crystal & symmetry & case & method & remark & result \\
\hline
P segregated to the coincidence interface between Mo(001) and TiN(001) & - & one impurity atom per 0.79 nm², near-coincidence match of 8:9 surface cells, in-plane rotation 45°, misfit accommodated by straining TiN -0.7% and -0.7% & PBEsol & not checked against measurements; an idealized interface, with no sites tried inside the TiN & ΔE_seg for the most stable segregation site, bulk Mo substitutional reference (negative = attractive) -2.44 eV \\
hydroxylated m-HfO2(-111) with terminal and bridging OH coverages of 2.3 and 2.3 nm⁻² & - & C atom (bonded to H, N and C, and to Hf of the surface) of intact adsorbed pyrrole, adsorbed at a surface density of 0.76 × 10¹⁴ per cm² & r2SCAN ΔSCF on r2SCAN+rVV10 geometries & its lab check passed, but had no case like this & C 1s core ionization energy (relative to the vacuum level of the surface with no adsorbate, calibrated using one experimental peak) 290.16 eV \\
yttrium aluminum germanide (YAl2Ge2) & No. 164 & r2SCAN-relaxed structure & HSE06 & - & ballistic conductance per unit area across the (0001) plane 0.146 ×10¹⁵ S/m²; ballistic conductance per unit area across the (10-10) plane 0.507 ×10¹⁵ S/m²; ballistic conductance per unit area across the (11-20) plane 0.512 ×10¹⁵ S/m²; ballistic conductance per unit area across the (10-11) plane 0.454 ×10¹⁵ S/m² \\
In-La co-doped wurtzite AlN with 4.17% In and 4.17% La on the cation sites & - & cell and ions relaxed to zero stress, single Al44In2La2N48 SQS cell & r2SCAN+rVV10 & - & effective coordination number of N 3.8; average bond length lav of N 1.906 Å \\
CH3NHC on the Si-terminated (111) surface of CoSi2 & - & - & rev-vdW-DF2 & - & nearest surface Co distance from adsorbate C 1.84 Å; nearest surface Si distance from adsorbate C 1.86 Å; maximum C–N bond distance in the adsorbate 1.46 Å; d(N–H) in the adsorbate 1.02 Å; d(C–H) in the adsorbate 1.10 Å \\
gas-phase reaction ScCp2(OMe) → ScCp2 + OMe & - & - & ωB97M-V//PBE0-D3(BJ) & not checked against measurements; unsure, as CCSD(T) disagrees & ΔH_diss(298 K) of the bond 428.1 kJ mol⁻¹; Gibbs free energy of reaction at 298 K and 1 bar 375 kJ mol⁻¹; Gibbs free energy of reaction at 500 K and 1 bar 339 kJ mol⁻¹; Gibbs free energy of reaction at 700 K and 1 bar 303 kJ mol⁻¹ \\
Si28B6P4O75 model of BPSG with three B and two P for every 14 Si & - & one NH3 molecule, energetically preferred site in one glass model, centered 2.27 Å from the nearest atom of the unperturbed network, closest approach N–B at 1.67 Å & r2SCAN on r2SCAN+rVV10 geometries & not checked against measurements; the glass is a bond-switching model & dissolution energy (referenced to the free gas, negative if favorable) -0.74 eV \\
gas-phase reaction Si(NH2)4 → Si(NH2)3 + NH2 & - & - & PBE0-D3(BJ) & - & Si-N bond length to the leaving ligand in the reactant 1.718 Å; total bond order to the leaving ligand (Wiberg-Mayer analysis) 0.84; relaxed force constant (1/compliance constant) of the scissile bond 396 N/m; sum of Bader atomic charges over the leaving ligand in the reactant -0.79 e; bond snapping energy (electronic, unrelaxed fragments) 481 kJ mol⁻¹ \\
free-standing ZrO2 slab (parent phase: tetragonal P42/nmc, orientation: (101), cation layers: 5) & - & Miller indices referred to a 3.6 × 3.6 × 5.2 Å cell, 1 H2O adsorbed per 45 Å² surface cell on each side & r2SCAN+rVV10 & not checked against measurements; sensitive to the arrangement of H & absolute electrostatic potential energy difference between the vacuum regions on either side of the slab 0.00 eV; ionisation energy change ΔIE from the bare film (bulk band-edge reference, two-face average) -0.37 eV \\
second transition state in the aqueous cleavage of the Si-N bond of Si(NHSiH3)3-NH2 (a cluster model of silicon nitride) by OH⁻ with N(CH3)4⁺ & - & 3 further explicit waters, etchant at 1 mol/L, its parts already together, associative path; at this point: H transfer & ωB97M-V/SMD//B3LYP-D4 & - & Wiberg index of the scissile Si–N bond to the leaving group 0.52; IAO atomic charge at the Si centre 1.69 e; intrinsic atomic orbital (IAO) charge of the departing nitrogen -0.91 e \\
amorphous gallium-zinc oxide (5:1 Ga:Zn) & - & O atom (bonded to 2 Ga and 1 Zn; 2.84 Å from the defect) at an O vacancy holding one H (charge +1; as H on metal; the missing O was bonded to 3 Ga; nearest metals Ga at 2.0 Å, Ga at 2.4 Å, Ga at 2.5 Å, Ga at 3.1 Å and Zn at 3.5 Å) & LAK on r2SCAN geometries & such values missed their lab check; a learned potential made the glass; the sign means little, as η is near 1 & ¹⁷O C_Q -3.39 MHz \\
the gas-phase oxidative addition Rh(CH2CHCH2)(CO) + NH3 → RhH(CH2CHCH2)(NH2)(CO) & - & - & transition-state theory with Eckart tunneling on ωB97M-V//ωB97X-D3(BJ) & this method missed its lab check on rates; may be far slower at low pressure; the pair may be trapped as a complex & log10 of the per-collision reaction probability at 100 °C in the high-pressure limit -9.4; log10 of the per-collision reaction probability at 200 °C in the high-pressure limit -8.4; log10 of the per-collision reaction probability at 300 °C in the high-pressure limit -7.7; log10 of the per-collision reaction probability at 400 °C in the high-pressure limit -7.2 \\
O-doped wurtzite GaN with O on 12.5% of anion sites and charge-compensating vacancies on 4.17% of cation sites & - & no applied stress or strain, modeled with a Ga46N42O6 cell & PBEsol & not checked against measurements & longitudinal wave velocity along the c axis at constant electric displacement 7.67 km/s \\
Cl_Co defect 4.3 Å beneath the Co/Si-terminated (100) surface of CoSi & - & - & BEEF-vdW on rescaled rev-vdW-DF2 geometries & the same calculation in rev-vdW-DF2 missed its lab check on pure metals; the clean slab may be magnetic; metastable, as a structure with a displaced host atom lies lower & E_sub (Cl from HCl(g) − ½ H2(g), Co to FM bulk Co) 6.77 eV \\
CO2 adsorbed on the clean β-Ga2O3(010) surface & - & adsorbed without dissociation, 0.73/nm² & r2SCAN+rVV10 & the surface is metastable, as it has a lower form & distortion energy of the surface on adsorption 1.63 eV; adsorbate deformation energy 2.90 eV; E_int between the deformed adsorbate and surface -6.23 eV; nonlocal dispersion contribution to the adsorption energy -0.22 eV; adsorption-induced change in zero-point energy 0.08 eV; highest harmonic vibrational frequency of the adsorbate 1603 1/cm \\
Ga-doped polar orthorhombic ZrO2 (Pca2₁) with Ga on 6.25% of cation sites and charge-compensating vacancies on 1.56% of O sites & - & (111) film, biaxial strain ε = -1%, one quasi-random cation arrangement in a Zr30Ga2O63 cell & r2SCAN+rVV10 & the polar phase is strongly distorted & ⟨Z*⟩ of Ga 3.44 e; ⟨Z*⟩ of Zr 5.34 e; ⟨Z*⟩ of O -2.65 e \\
heterostructure of SiO2 on 4H-SiC with (11-20) substrate orientation & - & added F atom (bonded to 1 C at 1.42 Å; 0.5 Å into the amorphous SiO2 from the interface) at a C dangling bond (backed by three Si) with added F (charge 0; 0.2 Å into the 4H-SiC from the interface) in a stack & HSE06 ΔSCF & atoms' shifts narrowly missed their lab check; one small model of the interface & F 1s binding energy relative to the 4H-SiC valence band maximum, calibrated to one measured line 683.71 eV \\
InMe3 adsorbed on amorphous SiO2 with 4.1 Si-CH3 per nm² & - & adsorbed without dissociation, 0.69/nm² & RPBE-D3//r2SCAN+rVV10 & not checked against measurements; one small patch, and a learned potential made the glass; at best metastable, as a reacted form is lower in r2SCAN+rVV10 & binding energy to the surface (negative if bound) -0.60 eV \\
aqueous half-reaction [Fe(C6H5O7)(H2O)3] + e⁻ ⇌ [Fe(C6H5O7)(H2O)3]⁻ & - & ligand, in any protonation state: citrate & LC-ωPBE-D3(BJ)/SMD//B3LYP-D4 with no outer waters and a literature proton hydration energy & the same calculation in ωB97M-V/SMD missed its lab check; the method's mean absolute error on like measurements is 0.44 V & standard-state reduction potential referenced to SHE 0.72 V \\
a single Ru adatom on monolayer MoS2 under 1.5% of biaxial tension & - & - & r2SCAN+rVV10 & - & nearest-neighbour distance to S at the preferred adsorption site 2.25 Å; adsorption height at the most stable site, measured from the clean surface's topmost atom 1.19 Å; net Bader charge at the lowest-energy adsorption site 0.43 e; abs(μ_spin) on the adatom (Hirshfeld, lowest site) 1.32 μ_B \\
reaction Mo(Cp)* → Mo(cyclo[CCHCHCHCH])* + H* on Mo(111) & - & - & harmonic transition-state theory on optB88-vdW//rev-vdW-DF2 & the same calculation in rev-vdW-DF2 missed its lab check on barriers & log10(kf/s⁻¹) at 200 °C 0.8; log10(kf/s⁻¹) at 300 °C 2.8; log10(kf/s⁻¹) at 400 °C 4.3; log10 of the site-normalized backward rate constant in s⁻¹ at unit coverages, 300 °C 4.4 \\
Ti(HF)NF3/TiN(100) with mixed N/Ti termination & - & - & rev-vdW-DF2 & some starts fell apart, so it may be short-lived & nearest surface N distance from adsorbate Ti 2.02 Å; minimum Ti-Ti bond length between adsorbate and surface 2.77 Å; nearest surface Ti distance from adsorbate F 2.06 Å; nearest surface Ti distance from adsorbate N 1.86 Å; maximum Ti–F bond distance in the adsorbate 2.41 Å; d(F–H) in the adsorbate 1.01 Å \\
AlCl3* -> AlCl2* + Cl* on γ-TiAl(110) with Al termination & - & - & rev-vdW-DF2 & this method missed its lab check & energy barrier for the surface reaction from the adsorbed initial state 0.22 eV; energy of the activated complex relative to the reactant in the gas phase -1.78 eV \\
acetylacetonate adsorbed on Cu(111) & - & 1.41 nm² cell, acac: acetylacetonate & rev-vdW-DF2 & - & work function at an adsorbate density of 0.7 nm⁻² 4.09 eV; Bader net charge per adsorbed species (mean) at 0.7/nm² -0.70 e; work function at an adsorbate density of 1.4 nm⁻² 3.68 eV; Bader net charge per adsorbed species (mean) at 1.4/nm² -0.71 e; work function at an adsorbate density of 2.1 nm⁻² 3.52 eV; Bader net charge per adsorbed species (mean) at 2.1/nm² -0.71 e \\